Crystal  System  Theory  Remark  Result
H-capped Si(111) with H bonded 1:1 to the top-layer Si atoms  surface Si atom (bonded to H and 3 Si; level with the surface's top heavy atom; one of 9 alike)  r²SCAN+rVV10  -  silicon–hydrogen bond length 1.50 Å; bonded Si–Si distance 2.35 Å
amorphous In-Ga-Zn oxide (In:Ga:Zn = 1:3:2)  In atom (bonded to 6 O at 2.07 to 2.41 Å), defect-free, quenched sample 2  r²SCAN with semicore states  such values missed their lab check, which had only other elements; a learned potential made the glass  QCC C_Q for In-115 -254 MHz
Be:ZrO2 in the antipolar Pbca phase, 6.25 cation% Be, with compensating V_O on 3.12% of O sites  no applied stress, one SQS realization with cell contents Zr30Be2O62  LDA  not checked against measurements  E − E_Pca2_1 -0.9 meV per formula unit
bare Cu(111)  surface Cu atom (bonded to 9 Cu, and to C and Cr of the adsorbate; level with the adsorbate-free surface's top heavy atom; one of 2 alike) beside reacted Cr(CO)6 (split into C5CrO5 (on Cu) and CO (on Cu)), coverage 1.14 per nm²  r²SCAN ΔSCF on r²SCAN+rVV10 geometries  its lab check passed, but had no case like this; other products may be lower  EB(Cu 2p3/2) (EF = 0, calibrated to one experimental line) 932.78 eV; EB(Cu 2p3/2) − EB(substrate Cu 2p3/2) -0.03 eV; initial-state contribution to the substrate-referenced copper 2p3/2 binding-energy shift -0.04 eV; Cu 2p3/2 final-state shift vs. the substrate line 0.01 eV
aqueous species Ru(NH3)(H2O)5²⁺  S = 0 state in an octahedral environment  B3LYP-D4/C-PCM with no outer waters  -  length of the O–H bond to the most positive H atom 0.972 Å; E_ZPE 433.3 kJ mol⁻¹; coordination number of Ru 6
an isolated pair of neutral Ar and La atoms  lowest electronic state found, relative to the separate atoms  scalar-relativistic LDA  not checked against measurements  pair interaction energy at an interatomic distance of 0.25 Å 10348.5 eV; pair interaction energy at an interatomic distance of 0.3 Å 6716.4 eV; pair interaction energy at an interatomic distance of 0.35 Å 4520.2 eV; pair interaction energy at an interatomic distance of 0.4 Å 3174.6 eV; pair interaction energy at an interatomic distance of 0.45 Å 2310.4 eV; pair interaction energy at an interatomic distance of 0.5 Å 1721.6 eV
SiCl4(a) → SiCl3(a) + Cl(a) on NiSi(111)-Ni/Si  -  rev-vdW-DF2  -  Si-Cl bond length in the transition state (breaking bond) 2.13 Å; transition-state imaginary-mode wavenumber with immobile slab atoms, sign dropped 107 1/cm; net atomic Bader charges summed over the adsorbate in the transition state -0.22 e; change in forward activation energy on including zero-point energy -0.02 eV
Mg-doped polar orthorhombic ZrO2 (Pca2₁) with Mg on 3.12% of cation sites and charge-compensating vacancies on 1.56% of O sites  uniform switching with polar-spacer interchange, (111) film, ε_biax = +1%, one quasirandom Zr31MgO63 cell  r²SCAN+rVV10  -  mean displacement of the anion sublattice relative to the cation sublattice 0.524 Å; anion effective charge Z_eff averaged over its displacement -1.97 e
unsupported (100) nanosheet comprising 8 cationic layers of t-Hf0.5Zr0.5O2 (P42/nmc)  (hkl) in the 3.6 × 3.6 × 5.2 Å cell setting, Hf/Zr ordered in alternate planes, 2×1 in-plane supercell, no adsorbates  r²SCAN+rVV10  not checked against measurements; it may have no barrier to the lower form; only metastable  mean Bader charge of the cations in cation layer 1 from the higher-vacuum-level face 2.57 e; mean Bader charge of the cations in cation layer 2 from the higher-vacuum-level face 2.65 e; mean Bader charge of the cations in cation layer 3 from the higher-vacuum-level face 2.67 e; mean Bader charge of the cations in cation layer 4 from the higher-vacuum-level face 2.68 e; mean Bader charge of the cations in cation layer 5 from the higher-vacuum-level face 2.68 e; mean Bader charge of the cations in cation layer 6 from the higher-vacuum-level face 2.68 e
rutile TiO2 with 1 Al for Ti and 1 interstitial H in 8 formula units  lowest arrangement found, (110) film at +2% biaxial strain, space group P1, the ideal rutile cell's axes a ≤ b  GGA-PBEsol  not checked against measurements; the cell is polar, so this may be a frozen ferroelectric's response; undoped rutile TiO2 comes out much too soft; includes local shifts around the defects  ionic contribution to the polarization based on formal charges 20.1 μC/cm2
low-density amorphous InGaZnO4 (5.53 g/cm³)  O atom (bonded to 1 Ga and 2 Zn; 3.32 Å from the defect) at an O vacancy holding one H (charge -1; as H on metal; the missing O was bonded to 1 Ga and 2 Zn; nearest metals Ga at 1.8 Å, Zn at 2.1 Å, Zn at 2.6 Å, In at 2.9 Å and Ga at 3.1 Å)  HSE06 on r²SCAN geometries  such values missed their lab check; a learned potential made the glass; the structure isn't a minimum in HSE06; it may ionize in a larger cell; metals trap two of the electrons, and in HSE06 such forms are almost never as stable as charge +1; includes a lasting rearrangement of the glass; the sign means little, as η is near 1  ¹⁷O QCC (C_Q) -5.05 MHz
Al3Ta thermal ALD with alternating Ta(CH3)3Cl2 and Al(CH3)3 pulses, Ta(CH3)3Cl2 first, on Al-terminated Al3Ta(110)  doses: 10 Pa for 2 s then 100 Pa for 10 s, with 5 s purges  a mean-field microkinetic model on optB88-vdW//rev-vdW-DF2 (worse than guessing on published processes)  this model missed its lab check; growth from the precursor alone may be false; the model has no sink for the precursor's carbon, so any that stays limits growth; saturation is unsure, as dense layers rebuild the surface; the cycles deposit an excess of the co-reactant's metal, with solid C favoured; the co-reactant alone keeps depositing its own metal; the precursor alone deposits more if its residues can form a compound  net Al GPC at 400 °C 2.8 atoms/nm²; net Ta GPC at 400 °C 0.00 atoms/nm²
a-Al2O3 (7.2 OH/nm²)  reaction [CHO2]* + Mo(CO)6 → [CHO2]Mo(CO)5* + CO at a full inhibitor layer of HCOOH (bound by HCOOH + OH* → CHO2* + H2O; 4.5 per nm²), less one molecule per cell,, A = 1.11 nm², P = 10 Pa  transition-state theory on r²SCAN+rVV10  not checked against measurements; an unconfirmed saddle; one patch of a glass that a learned potential made; the slab has a lower form; with estimated vibrations  log₁₀ of the net reaction rate per surface site (s⁻¹) at 150 °C, side reactions ignored -8.7; log₁₀ of the net reaction rate per surface site (s⁻¹) at 250 °C, side reactions ignored -7.1; log₁₀ of the net reaction rate per surface site (s⁻¹) at 350 °C, side reactions ignored -6.0
a-InGaZnO (In:Ga:Zn = 3:2:1)  O atom (bonded to 3 In and 1 Ga; 3.71 Å from the defect) at interstitial H (charge -1; as a hydroxyl; nearest metals Zn at 2.6 Å, Ga at 2.6 Å, In at 2.8 Å, Ga at 2.9 Å and Zn at 3.3 Å)  r²SCAN  not checked against measurements; a learned potential made the glass; metals trap two of the electrons, and in HSE06 such forms are almost never as stable as charge +1; includes a lasting rearrangement of the glass; without the cell's charged background, about 0.2 eV higher per unit of positive charge; with the core hole its sign may differ  initial-state O 1s core-level binding energy shift relative to the O average in the defect-free film 0.08 eV; initial-state O 1s core-level binding energy shift relative to the same atom in the defect-free structure 0.04 eV
tetragonal (P42/nmc) Hf0.5Zr0.5O2 with Sc on 6.25% of the cation sites and compensating vacancies on 1.56% of the O sites  clamped to the polar phase's (111) plane at -3% biaxial strain, in its own lowest orientation, one quasi-random Hf15Zr15Sc2O63 cell  r²SCAN+rVV10  not checked against measurements; the tetragonal cell is distorted, and is tetragonal only on average  shortest pseudocubic lattice parameter 5.110 Å; second-longest pseudocubic lattice parameter 5.117 Å; longest pseudocubic axis 5.246 Å
gaseous GaMe(OSiH3)  name: methyl(siloxo)gallium  ωB97M-V without VV10//ωB97X-D3(BJ)  not checked against measurements  static isotropic electronic polarizability α_iso 11.8 Å^3